Computed values

According to PBEsol, Al2 Ga1 N3 (Cmc21) has a mean Ga–neighbor distance (4 nearest neighbors) of 1.953 Å.

At the PBEsol level, C15 NbCo2 (Fd-3m) (remark: doubtful) shows a highest spin magnetic moment among all atomic sites of 0.280 μ_B.

According to LDA, Al1 Ga3 In2 P6 (C2) has a ΔHf of -0.38 eV atom⁻¹.

According to PBE0@PBE, a (010) slab of SnS (tin monosulfide) (Pnma) (d_slab = 6.0 Å) has a CBM depth below vacuum of 3.79 eV. Experiment gives SnS (Pnma) an electron affinity of 3.65 eV (single crystal, 300 K, XPS and IPES).

According to r²SCAN, the (110) surface of chalcopyrite ZnSiP2 (I-42d) (7.6 Å film) has an ionization energy of 5.76 eV.

At the PBEsol level, Ge3 Si2 Sn1 (P3m1) shows a density of electronic states g(E) within roughly 0.4 eV on either side of the Fermi level of 0.092 states/eV per atom.

According to PBEsol, neutral Te_{Bi} in Bi1 Pt1 Te1 (P213) (periodic cell with 24 atoms) has a density of electronic states g(E) within roughly 0.4 eV on either side of the Fermi level of 0.480 states/eV per atom.

At the PBEsol level, Ti_{Zr} (next to 6 Hf and 6 Zr) in Hf2 Pb1 Zr3 (P-6m2) (dopant: Ti, 8.33%) shows a density of electronic states g(E) within roughly 0.4 eV on either side of the Fermi level of 0.924 states/eV per atom.

According to PBEsol, the (001) surface of rock-salt HfN (Fm-3m) (11.3 Å film) has a density of electronic states g(E) within roughly 0.2 eV on either side of the Fermi level of 0.321 states/eV per atom.

According to PBEsol, Au_{Mg} (site 1 of 2) in Al1 Mg2 Nb1 O6 (R3) (dopant: Au, 25%) has a net spin magnetisation per cell of 1 μ_B and a highest spin magnetic moment among all atomic sites of 0.462 μ_B.

According to LDA, N_{O} (2-fold site) in PbTiO3 (lead titanate) (Cmm2) ((110)-oriented, in-plane biaxial strain of -2.4%, 1 of 24 sites doped) has a net spin magnetisation per cell of 1 μ_B and a highest spin magnetic moment among all atomic sites of 0.589 μ_B.

At the r²SCAN level, Hf2 N8 Si3 Zr1 (P1) (remark: doubtful: it includes the strain energy of another functional's geometry) shows a formation energy referenced to the R3 phases of Hf3Si3N8 and Zr3Si3N8 of 0.334 meV/atom.

At the PW91 level, Au1 In5 Ni2 Pd2 (Pm) shows a density of electronic states g(E) within roughly 0.4 eV on either side of the Fermi level of 0.418 states/eV per atom.

At the LDA level, C1 Si3 (P-4m2) shows a density of electronic states g(E) within roughly 0.4 eV on either side of the Fermi level of 0.129 states/eV per atom.

At the PBEsol level, a (11-20) slab of Au1 In1 Sb2 (P3m1) (d_slab = 4.3 Å) shows a density of electronic states g(E) within roughly 0.2 eV on either side of the Fermi level of 0.769 states/eV per atom.

At the r2SCAN+rVV10 level, neutral F_{i} in F6 V1 Zr1 (I4/mmm) (periodic cell with 32 atoms) shows a calculated largest gap near EF of 1.841 eV and a calculated E_gap (HOMO-LUMO) of 0.000 eV.